Simulation summary

Q: What does HSE06-D3(BJ)//r2SCAN+rVV10 give for the reaction Ge2H6(g) + Cl* → GeH3* + GeH3Cl(g) (exchange with a surface group; the two bonds swap partners) at a surface Si atom on Cl-covered Si(001)-2×1 (2.36 nm² simulation cell) (remark: not checked against measurements; includes a rearrangement after desorption; other bonds change too; the product isn't quite the equation's)?
A: The desorption energy of the volatile product is -0.09 eV.

Task: estimate the r²SCAN result for a Zn atom (neighbours O at 1.89, 2.04 and 2.09 Å; nearest metal Zn at 2.56 Å; 2.07 Å from the defect) at an O vacancy (charge +1; the missing O was bonded to 1 In, 1 Ga and 2 Zn; nearest metals Zn at 1.8 Å, Zn at 2.1 Å, In at 2.1 Å, Ga at 2.4 Å and Zn at 3.5 Å) in amorphous In-Ga-Zn-O (In:Ga:Zn = 1:1:2) (remark: a learned potential made the glass; it may ionize in a larger cell; this form is never the stable one in HSE06).
Answer: atomic s spin population ρs in the PAW sphere 0.043 electrons, l = 1 projected spin population in the atom's PAW augmentation sphere 0.046 electrons and d contribution to the atomic spin moment inside the PAW sphere 0.013 electrons

Task: estimate the r2SCAN+rVV10 result for the ligand transfer O* + NbCl5 → O-NbCl4* + Cl*, which hands Cl to a top Mo atom (originally bonded to 6 O) on bare α-MoO3(010) (1.29 nm² cell) (remark: not checked against measurements; no saddle was found; the slab may be too thin).
Answer: E(TS) − E(adsorbed state) 1.27 eV and max_(i<j) (Ej − Ei) along the reaction path 1.27 eV

Task: estimate the rev-vdW-DF2 result for the reaction Rh(acac)(cod)* + O* → Rh(cyclo[CH2CH2CHCHCH2CHCHCH])(acac)* + OH* on Rh(111) (acac: acetylacetonate, cod: 1,5-cyclooctadiene) (remark: this method missed its lab check).
Answer: activation energy relative to the separately adsorbed reactants 1.66 eV